Computed values

Within DFT-PBEsol, Cu2CdSiS3Te (Cm, monoclinic) (remark: doubtful) is found to have a hole mass (harmonic mean over directions) of 0.718 m_e.

CsTlPdSe2 (Imm2, orthorhombic) was studied in DFT-r2SCAN (remark: doubtful), where its hole mass (harmonic mean over directions) equals 1.121 m_e.

AuC6F5 (Cmcm, orthorhombic) was studied in optPBE-vdW (remark: doubtful), where its hole mass (harmonic mean over directions) equals 0.771 m_e.

SnC2N2Se2 (P-1, triclinic) (external pressure of 3 GPa) was studied in rev-vdW-DF2 (remark: doubtful), where its hole mass (harmonic mean over directions) equals 0.747 m_e.

Within DFT-PBEsol, Sc3O4At (P4/mmm, tetragonal) is found to have a hole mass (harmonic mean over directions) of 0.365 m_e and a median energy of the optical transitions of 5.754 eV.

Within PBEsol+D3, thiourea (Pmc2_1, orthorhombic) is found to have a hole mass (harmonic mean over directions) of 1.610 m_e.

Within LDA+SOC, krypton (Fm-3m, cubic) (external pressure of 6 GPa) is found to have a hole mass (harmonic mean over directions) of 0.958 m_e.

NaCdI3 (R-3) (-1% biaxial strain in the (0001) plane) was studied in vdW-DF2 (remark: doubtful), where its hole mass (harmonic mean over directions) equals 1.136 m_e.

Within DFT-r2SCAN, Sr2CdSeO6 (Fm-3m) (remark: doubtful) is found to have a hole mass (harmonic mean over directions) of 1.286 m_e.

CIN (P4/nmm, tetragonal) was studied in HSE06+D3 (remark: doubtful), where its hole mass (harmonic mean over directions) equals 1.834 m_e.

Within DFT-r2SCAN, vacancy-ordered double perovskite cesium hexaiodoplatinate (+0.75% equibiaxial strain in (111)) (remark: doubtful) is found to have a hole mass (harmonic mean over directions) of 0.940 m_e.

Within DFT-r2SCAN, GaSnO3 (P-31m, trigonal) (in the unit cell of AlSnO3) is found to have a hole mass (harmonic mean over directions) of 0.820 m_e, a shear modulus (Hill average) of 33.45 GPa, a Young's modulus (Hill average) of 93.20 GPa, an elastic constant C11 of 262.0 GPa and an elastic constant C12 of 122.3 GPa.